| Compound | Space group | Case | Theory | Remark | Result |
|---|---|---|---|---|---|
| Pt diffusion along the coincidence interface of Cu(111) with bcc Ta(110) | - | matched at 14:10 surface cells, rotated by 10.2°, Ta strained by 3.1% and -2.7% | r²SCAN | this method missed its lab check; an idealized interface | energy difference between substitutional Pt and the most stable state of Pt there 0.00 eV; energy of the Pt_Cu–V_Cu pair relative to the most stable Pt state there 0.48 eV |
| α-Al2O3 | R-3c | Tc on Al's site, charge +3, spin 1/2, about C1 symmetry, nucleus: O with 1 Tc at 1.85 Å and 3 Al at 1.93 to 2.13 Å, 1.85 Å from the atom with the most spin | PBEsol on HSE06 geometries | the sign means little, as η is near 1 | e²qQ/h for ¹⁷O 2.95 MHz |
| interfacial Ge dangling bond (Si₂Ge back-bonds) at SiO2 on unstrained Si0.5Ge0.5(001) | - | 0.5 Å into the Si0.5Ge0.5 from interface 2, total charge 0, reaction: Ge• + H2 → Ge-H + H | HISS | one path at one site in one model; the same calculation in HSE06 missed its lab check | E(separated products) − E(separated reactants) 1.16 eV |
| reaction W(C6H6)2* + O* → W(C6H6)* + cyclo[CH(O)CHCHCHCHCH]* on W(110) | - | - | harmonic transition-state theory on RPBE//rev-vdW-DF2 | an adsorbate's ring lies on the surface, and has nearly left its metal; only an estimate, as no saddle converged | log10 of the reverse reaction rate per site in s⁻¹ at unit coverages and 300 °C -17.1 |
| In1 P1 | - | gallium incorporated on the phosphorus sublattice, charge +3, spin 1/2, about Cs symmetry, nucleus: P with 4 In at 2.56 to 2.59 Å, 3.21 Å from the atom with the most spin, mean of 2 alike | r2SCAN on HSE06 geometries | this charge is never the stable one | spin-up minus spin-down electron count in the atom's Voronoi cell 0.086 electrons |
| anatase TiO2(001) hydroxylated to 4.7 terminal OH groups/nm² | - | Cl atom (in Cl5Si2; bonded to Si; one of 5 alike) of the adsorbed product of the step O-H* + Si2Cl6 → O-Si(SiCl3)Cl2* + HCl (SiCl3 = trichlorosilyl), coverage 0.78 per nm² | r2SCAN ΔSCF on r2SCAN+rVV10 geometries | not checked against measurements; the real surface's full reconstruction is left out; the product may have lower forms | Cl 2p3/2 core-electron binding energy shift (ΔCEBE) relative to Cl bound to Si in an isolated Si2Cl6 molecule -1.14 eV; Cl 2p3/2 CLS in the initial-state approximation, relative to Cl bonded to Si in isolated Si2Cl6 molecules -0.29 eV; final-state contribution to the Cl 2p3/2 core-level shift relative to Cl bonded to Si in gas-phase Si2Cl6 -0.85 eV |
| monoclinic HfO2 | - | defect pair of tantalum incorporated on the hafnium sublattice and nitrogen incorporated on the oxygen sublattice, on the O site with 3 Hf neighbours at a mean 2.08 Å, net spin 1 μB at charge +3 and 0 μB at charge +2, in a metastable form at charge +3 | HSE06 | one charge is never the lowest (negative U); the pair isn't bound at some charges | transition level ε(3+/2+) measured from the VBM 1.31 eV; transition level ε(3+/2+) measured down from the CBM 4.41 eV |
| Si1 Ti1 | Pnma | freestanding 2.93 nm thick membrane with (100) surface orientation, made, 36 atomic layers, both faces Ti-terminated and cut 0.86 Å above the next Si layer | r²SCAN | - | geometry-optimised interlayer separation (layers 1 and 2 from the top) 0.324 Å; geometry-optimised interlayer separation (layers 2 and 3 from the top) 0.770 Å; geometry-optimised interlayer separation (layers 3 and 4 from the top) 0.845 Å |
| Ag | Fm-3m | in shear on (001) along [110], other stresses relaxed | RPBE | past the first instability in r2SCAN | shear stress based on instantaneous area at a shear strain γ of 14% 3.46 GPa; shear stress based on instantaneous area at a shear strain γ of 17.5% 3.72 GPa; shear stress based on instantaneous area at a shear strain γ of 21% 3.76 GPa; shear stress based on instantaneous area at a shear strain γ of 24.5% 3.69 GPa; shear stress based on instantaneous area at a shear strain γ of 28% 3.50 GPa |
| MeCpPtMe3 + TiCl4 → MeCpPtMe2Cl + Ti(CH3)Cl3 exchange in the gas phase | - | - | ωB97X-D3(BJ) | - | S(TS) − S(separated reactants) at 298 K and 1 bar on the singlet spin surface -197.8 J/(mol K); ΔE_ZPE (singlet TS minus separated reactants) 2.6 kJ/mol |
| yttrium aluminum garnet (Y3Al5O12) | - | vanadium incorporated on the aluminum sublattice, on the 16a site with 6 O neighbours at a mean 1.92 Å | HSE06 | this method missed its lab check on levels | spectral width of the emission at T = 300 K (e⁻ capture, initial q = +1) 0.77 eV |
| the gas-phase ligand exchange BBr2CH3 + Al(CH3)3 → BBr(CH3)2 + Al(CH3)2Br | - | - | ωB97M-V//ωB97X-D3(BJ) | not checked against measurements | 298 K activation enthalpy for the singlet channel measured from the separated-reactant asymptote -11.0 kJ/mol |
| 4H-SiC | P63mc | B on Si's site next to Ga on Si's site, in its lowest form at each charge | DD-r2SCAN | the pair may not be bound; not checked against measurements | relaxation volume ΔV_rel of the -2 charge state, Fermi energy at the valence band edge -1.3 Å3; charge-state -2 relaxation volume, Fermi level pinned to the conduction band edge -2.3 Å3; strain derivative of the defect formation energy, dE_f/dε, for biaxial tension in the (001) plane, q = -2, E_F at the VBM 102 meV/%; dE_f/dε for uniaxial stress ∥ [100] (ε > 0 in tension, q = -2, E_F = E_VBM, min. over orientations) 35 meV/%; maximum strain derivative of the defect formation energy over orientations, uniaxial tension along [100], charge state -2, Fermi level at the VBM 46 meV/% |
| a-InGaZnO4 (cooled at 270 K/ps) with interstitial O | - | at a site where it rests at charge 0 as a peroxide ion, with O bonded to In at 2.15 Å, In at 2.21 Å, Zn at 2.36 Å, and O bonded to Zn at 1.99 Å, Zn at 2.12 Å | HSE06 (relaxed in HSE06) | a learned potential made the glass; not checked against measurements, and a related check on crystals missed; one site in one model | transition level ε(0/2-) measured from the VBM 1.62 eV |
| amorphous 3:2:1 indium-gallium-zinc oxide | - | O atom (bonded to 2 In and 1 Ga; 2.80 Å from the defect) at an O vacancy (charge 0; the missing O was bonded to 1 In and 2 Ga; nearest metals Ga at 1.5 Å, Ga at 1.7 Å, In at 2.7 Å, Ga at 3.3 Å and Zn at 3.6 Å) | HSE06 on r2SCAN geometries | such values missed their lab check; a learned potential made the glass | nuclear quadrupole coupling constant C_Q of ¹⁷O 5.34 MHz |
| lone Zn ad-atom on Ir(111) | - | unreacted with the surface | r2SCAN+rVV10 | this method missed its lab check | energy released on adsorbing a free atom from vacuum (positive if exothermic) 2.07 eV |